Calculated properties

Q: What does DFT (LDA) give for Ca-doped polar orthorhombic HfO₂ (Pca2₁) with Ca on 3.12% of cation sites and charge-compensating vacancies on 1.56% of O sites ((111) film at -2% biaxial strain, one quasi-random Hf31CaO63 cell) (remark: not checked against measurements)?
A: The mean static relative permittivity at constant strain is 20.3, the static dielectric constant normal to the film at fixed strain is 21.8, the ε_∞ (mean) is 5.11, the static dielectric constant for E ∥ a (long axis), clamped cell is 18.1, the constant-strain static dielectric constant, b-axis component is 21.6 and the clamped static relative permittivity along the polar axis c is 21.3.

Q: What does DFT-PBEsol give for perovskite SrTiO3 ((110) film clamped to the lattice of BaSnO3, space group Cc, pseudocubic axes a ≤ b, single domain at 0 K and fixed strain) (remark: the same calculation in r2SCAN+rVV10 missed its lab check; the cell is polar, so this may be a frozen ferroelectric's response; omits the quantum motion that keeps real SrTiO3 non-polar)?
A: The mean zero-frequency dielectric permittivity ε(0) is 41.3, the static dielectric constant ε_s normal to the film plane is 38.2, the static dielectric constant ε_0 in the a direction is 44.3, the static permittivity ε_b is 44.3 and the static permittivity parallel to the c axis is 35.3.

Task: estimate the DFT (LDA) result for polar orthorhombic (Pca21) Hf0.5Zr0.5O2 with Zn on 3.12% of the cation sites and compensating vacancies on 1.56% of the O sites ((001) film at 0% biaxial strain, one quasi-random Zr16Hf15ZnO63 cell) (remark: not checked against measurements).
Answer: mean static relative permittivity at constant strain 23.0, static dielectric constant normal to the film at fixed strain 24.3, ε_∞ (mean) 5.29, static dielectric constant for E ∥ a (long axis), clamped cell 20.0, constant-strain static dielectric constant, b-axis component 24.7 and clamped static relative permittivity along the polar axis c 24.3

Task: estimate the DFT (LDA) result for rutile TiO₂ with 2 Al_Ti and 1 V_O per 8-f.u. cell (lowest arrangement found, stress-free, space group Cm, the ideal rutile cell's axes a ≤ b, single domain at 0 K and fixed strain) (remark: the same calculation in r2SCAN+rVV10 missed its lab check; a lower form of the rutile cell exists; undoped rutile TiO2 comes out much too soft).
Answer: mean zero-frequency dielectric permittivity ε(0) 43.3, static dielectric constant ε_0 in the a direction 31.3, static permittivity ε_b 31.3 and static permittivity parallel to the c axis 67.1